{"formula": "extra O atom at an interstitial site near the amorphous HfO₂/amorphous In₂O₃ interface", "case": "in amorphous In₂O₃, 6.8 Å away from interface 1, relaxed coordination 1 × In + 2 × O in charge state +2 and 4 × In in charge state -2", "xc": "HSE06", "remark": "one site in one model; the defect moves or rebonds away from this site; its depth differs with its charge; this method missed its lab check", "isotropic O-17 hyperfine coupling of the atom with the most spin (charge state -1) [MHz]": -36.8}
{"formula": "substitutional indium (In_Hf) near the interface in an amorphous HfO₂-on-InGa₃Zn₂O₈ stack, both layers amorphous", "case": "1.5 Å from interface 1 in a-HfO₂, coordinated by 5 O", "xc": "HSE06", "remark": "one site in one model; this method missed its lab check", "isotropic O-17 hyperfine coupling of the atom with the most spin (charge state 0) [MHz]": -45.4}
{"formula": "O at an interstitial site near the interface between (11̄00)-oriented 4H-SiC and its SiO₂ overlayer", "case": "4.7 Å past interface 2 into the amorphous SiO₂, for q = 0 bound to 1 O + 1 Si, for q = -2 bound to 2 Si", "xc": "HSE06", "remark": "one site in one model; this method missed its lab check", "isotropic O-17 hyperfine coupling of the atom with the most spin (charge state -1) [MHz]": -43.0}
{"formula": "O interstitial defect in the vicinity of the monoclinic HfO₂(001)/a-SiO₂ interface", "case": "5.2 Å past interface 2 into the amorphous SiO₂, for q = +1 bound to 1 O + 2 Si, for q = -2 bound to 2 Si", "xc": "HSE06", "remark": "one site in one model; this method missed its lab check", "isotropic O-17 hyperfine coupling of the atom with the most spin (charge state +1) [MHz]": -46.6}